Calculated properties

Calculations on Fe_Ir (next to 10 Ir and 2 Mn) in MnIr8 (space group I4/mmm, #139) (1 out of 24) with DFT-PBEsol yield a DOS within ~0.4 eV of EF of 0.937 states/eV per atom, a spin polarization near EF of 5.49 % and a max. atomic spin moment ms of 2.011 μB. With PBEsol+D3(BJ), we obtain for neutral N_i in InAl5N3P3 (space group P3m1, #156) (48 atoms per supercell) a DOS within ~0.4 eV of EF of 0.137 states/eV per atom. With DFT-HSE06, we obtain for Ge_C (site 1 of 2) in Si6C (space group R3m, #160) (1 out of 8) a DOS within ~0.4 eV of EF of 0.039 states/eV per atom. Calculations on neutral Va_Si (site 6 of 7) in TaSi7C8 (space group Cm, #8) (32 atoms per supercell) with DFT-PBEsol yield a DOS within ~0.4 eV of EF of 0.162 states/eV per atom.